Simulation summary

With r2SCAN, we obtain for MgV2Pd9 (P4/mmm) a density of states N(E) averaged over approximately E_F ± 0.4 eV of 0.856 states/eV per atom, a spin polarisation in the vicinity of the Fermi level of 36.34 % and a maximum atom-resolved spin moment of 1.500 μB.
Calculations on a Cl_{Br} center (site 3 of 4) in Sc7CBr12 (R3) (1/24 substitution) with r2SCAN yield a density of states N(E) averaged over approximately E_F ± 0.4 eV of 0.387 states/eV per atom.